{"compound": "amorphous form of InGaZnO₄", "system": "O atom (bonded to 1 Ga and 2 Zn at 1.84 to 1.97 Å), sample 2, generated by quenching, no defect introduced", "method": "r2SCAN", "remark": "such values missed their lab check; a learned potential made the glass", "quadrupole coupling C_Q of ¹⁷O [MHz]": 5.93, "field-gradient asymmetry η": 0.60}